{"compound": "TaNbC", "space_group": "P3m1", "system": "neutral Ta interstitial, 27-atom cell, from the pure elements", "method": "PET-OMAD-S (machine-learned potential)", "energy of formation [eV]": 6.38}
{"compound": "tetragonal YSc3InN5", "space_group": "I4mm", "method": "HSE06+D3(BJ)", "calculated direct band gap [eV]": 1.190}
{"compound": "orthorhombic ordered Zr0.25Ti0.75N", "space_group": "Cmmm", "system": "neutral interstitial nitrogen, vs. pure elements, 32 atoms/cell", "method": "GGA-PBE", "energy of formation [eV]": 3.25}
{"compound": "Ga2AlAsSb2", "space_group": "P3m1", "system": "(11-20) surface, 4.2 Å film", "method": "SCAN", "conduction band minimum below the vacuum level [eV]": 3.73}